HSE06 predicts that the (100) surface of SrYGa4 [I-4m2] (4.2 Å film) has a theoretical band gap of 0.00 eV.
PBEsol+D3(BJ) gives CdHg2S3(010) [Cc, #9] (18.6-Å-thick slab) an electron affinity (EA) of 5.11 eV.